## Ir4Mn (No. 87)
r²SCAN results
remark: not the ground state
speed of sound (shear waves, polycrystal): 3.063 km s⁻¹
θD from elastic constants: 419.2 K

## Pt2V3Ta3 (No. 155)
MACE-MPA-0 (machine-learned potential) results
speed of sound (shear waves, polycrystal): 2.666 km s⁻¹
θD from elastic constants: 353.6 K